Computed values

Experimentally, bulk In2S3 (β, I41/amd) has a band gap of 2.0 eV. the epsilon-indium sulphide(10-11) surface (film 8.2 angstroms in thickness) was studied in GGA-PBE, where its calculated band gap equals 1.4 eV. Within GGA-PBE, orthorhombic ordered W<sub>0.5</sub>Mo<sub>0.5</sub>O<sub>3</sub> in Pmn2<sub>1</sub> (remark: doubtful: it includes the strain energy of another functional's geometry) is found to have a formation energy of -2.0 eV/atom. A nanosheet of 2H-molybdenum(IV) telluride in P6<sub>3</sub>/mmc (1L) was studied in rev-vdW-DF2, where its cleavage energy equals 0.4 J/m2. Within r²SCAN, rhombohedral RuFeBi<sub>2</sub>O<sub>6</sub> in R3 is found to have a net magnetic moment of 0.5 μB/atom. Within PBE0, trigonal ZnHg<sub>2</sub>S<sub>2</sub>Se in P3m1 is found to have a calculated widest gap near the Fermi level of 1.132 eV and a calculated gap between filled and empty levels of 1.132 eV. A neutral N vacancy (site 2 of 6) in Sc3InGa2N6 in Cm (24-atom cell) was studied in GGA-PBEsol, where its mean outward shift of the defect site's first shell of neighbours equals 0.027 Å and its largest shift of a host atom equals 0.138 Å. Experimentally, MgO (Fm-3m) has an ionisation energy of 6.7 eV (MIES). The (110) face of cubic MgO (magnesium monoxide) in Fm-3m (film 4.5 angstroms in thickness) was studied in RPBE+D3, where its ionization energy equals 4.3 eV. Within r2SCAN+SOC, triclinic ordered Ta<sub>0.5</sub>Nb<sub>0.5</sub>Br<sub>2.5</sub>Cl<sub>1.5</sub> in P1 (remark: doubtful) is found to have a hole mass (harmonic mean over directions) of 9.254 m_e. Experimentally, SiO2 (amorphous) has a mean surface energy of 0.26 J/m² (296 K, total surface energy (enthalpy), heat of solution). Within MS2, the (100) surface of stishovite (SiO2) in P42/mnm (8.5 Å film) (remark: doubtful: it includes the strain energy of another functional's geometry) is found to have a surface energy of 1.4 J/m2. The (100) surface of Mg3H2Cl4 in I4/mmm (10.9 Å film) was studied in PBE+D3 (remark: doubtful: it includes the strain energy of another functional's geometry), where its surface energy equals 0.3 J/m2. Within PBE+D3(BJ), a neutral Cu vacancy defect (Vac<sub>Cu</sub>) (site 1 of 2) in orthorhombic BiCu<sub>3</sub>Se<sub>2</sub>O<sub>8</sub>Cl in Pmmn (30-atom simulation cell) is found to have a mean outward shift of the defect site's first shell of neighbours of 0.156 Å and a largest shift of a host atom of 0.822 Å. Se at the N position (Se<sub>N</sub>) (site 7 of 8) in monoclinic ordered Ge<sub>0.5</sub>Si<sub>2.5</sub>N<sub>4</sub> in Pm (1/16 substitution) was studied in r²SCAN, where its lattice constant a equals 7.970 Å, its lattice constant b equals 2.959 Å, its lattice constant c equals 7.679 Å, its mean distance from the doped site to its 3 nearest neighbours equals 2.290 Å and its change in volume per atom equals 5.513 %.